Computed values

Measurements on Y2O3 (Ia-3) find a band gap of 5.6 eV (approximate). With r2SCAN, we obtain for cubic yttria (Ia-3) a computed smallest valence-to-conduction band gap at the same k-point of 4.700 eV.
Calculations on InGaPAs (R3m) (-4.5% biaxial strain in the (0001) plane, other dimensions held) with HSE06 yield a computed smallest valence-to-conduction band gap at the same k-point of 1.119 eV, an E_strained − E_unstrained of 57.62 meV per atom and an average in-plane normal stress (+ tensile, − compressive) of -9.281 GPa.